Calculated properties

Formula & Space group & Theory & Logarithmic volume derivative of the magnetic moment & B [GPa] \\
\hline
IrMnTaZn & I$\bar{4}$m2 & r²SCAN & 0.75 & 194 \\
Mn5SiB2 & I4/mcm & r²SCAN & 1.67 & 164 \\
Al$_3$Ge$_2$WY$_3$ & P$\bar{6}$2m & r²SCAN & 0.92 & 92.1 \\
Fe$_3$Mo$_4$ & P6/mmm & r²SCAN & 1.78 & 213 \\
Ba$_8$SbSn$_2$ & C2/m & r²SCAN & 0.62 & 16.0 \\
Al$_3$CuFe$_2$ & P4/mmm & r²SCAN & 2.72 & 127 \\
GeMnTe$_4$ & P2/m & r2SCAN+rVV10 & 0.35 & 30.2 \\
AgSrY$_2$ & P4mm & r²SCAN & 0.00 & 35.0 \\
FeGeMn & P$\bar{3}$m1 & r²SCAN & 1.36 & 86.8 \\
Al$_2$CrIr$_2$MgTi$_2$ & P$\bar{4}$m2 & r²SCAN & 1.61 & 175 \\
Ca$_2$Ga$_3$Ni$_4$Zn & P$\bar{4}$m2 & r²SCAN & 2.33 & 94.1 \\
Ga$_2$Te$_2$Y$_7$ & Imm2 & r²SCAN & 0.48 & 60.5 \\
Co$_3$NbTi$_4$ & Pmmm & r²SCAN & 2.80 & 142 \\
Ni3Pt3Ga2 & Pmmm & r²SCAN & 1.20 & 215 \\
La2Fe2GeSi & P4mm & r²SCAN & 0.60 & 65.8 \\
Ir$_2$VZn & P4/mmm & r²SCAN & 1.91 & 244 \\
Fe4Ir & I4/m & r²SCAN & 0.54 & 203 \\
Ca2La2Mg3 & Cmmm & r²SCAN & 1.08 & 24.5 \\
O$_9$P$_3$Zn & Cc & r²SCAN & 0.09 & 39.8 \\
CoNb$_2$P & P2$_1$/m & r²SCAN & 3.36 & 224 \\
CrGa$_2$Ti$_5$ & P$\bar{4}$m2 & r²SCAN & 1.46 & 114 \\
Al$_2$FeNi & Fm$\bar{3}$m & r²SCAN & 3.13 & 149 \\
AuEuIn$_2$ & Cmcm & r²SCAN & 0.05 & 60.1 \\
Ti10VBi5 & I422 & r²SCAN & 5.80 & 94.2 \\